{"compound": "bare W(110)", "system": "reaction Hf(MeCp)2Me(OMe) → Hf(MeCp)2(OMe)* + Me* (Hf(MeCp)2Me(OMe) = methoxo(methyl)bis(methylcyclopentadienyl)hafnium) at a full inhibitor layer of aniline (bound by aniline → C6H6N* + ½ H2; 2.7 per nm²), 1.48 nm² cell", "method": "optB88-vdW//r2SCAN+rVV10", "remark": "not checked against measurements; a product has no bond to the surface, and might desorb", "reaction energy (from the separated reactants to the adsorbed products) [eV]": 1.90}
{"compound": "TiN(100) (clean surface)", "system": "reaction Mo(CO)6 → Mo(CO)5* + CO* at a full inhibitor layer of 1-hexyne (bound by BuCCH → C6H9* + ½ H2; 5.6 per nm²), less one molecule per cell,, 1.78 nm² cell", "method": "r2SCAN+rVV10", "remark": "not checked against measurements", "reaction energy (from the separated reactants to the adsorbed products) [eV]": 0.06}
{"compound": "a-HfO2 with a surface OH coverage of 6.7 per nm²", "system": "reaction Ru(acac)3 → Ru(acac)2* + acac* (Ru(acac)3 = tris(acetylacetonato)ruthenium), 2.39 nm² cell", "method": "HSE06-D3(BJ)//r2SCAN+rVV10", "remark": "not checked against measurements; one patch of a glass that a learned potential made", "reaction energy (from the separated reactants to the adsorbed products) [eV]": -1.02}
{"compound": "methylated amorphous SiO2 (a model of SiOCH), with 2.8 Si-CH3 and 1.4 OH per nm², carrying the product of O-H* + Mo(cht)(CO)3 → O-Mo(CO)3(cht·H)*", "system": "reaction Mo(CO)3(cht·H)* + H2 → MoH(CO)3(cht·H)* + H* (with that H on an atom that held the fragment), 1.45 nm² cell", "method": "ωB97M-V//r2SCAN+rVV10", "remark": "not checked against measurements; a product has no bond to the surface, and might desorb; one patch of a glass that a learned potential made; other bonds change too; the precursor's own reaction is doubtful; the slab may have a lower form", "reaction energy (from the separated reactants to the adsorbed products) [eV]": 0.23}
{"compound": "bare Cu(111)", "system": "reaction HfCl4 → HfCl3* + Cl* at a full inhibitor layer of phenol (bound by phenol → C6H5O* + ½ H2; 4.7 per nm²), less one molecule per cell,, 1.48 nm² cell", "method": "r2SCAN+rVV10", "remark": "not checked against measurements; the inhibitors move aside, over an unknown barrier", "reaction energy (from the separated reactants to the adsorbed products) [eV]": -0.47}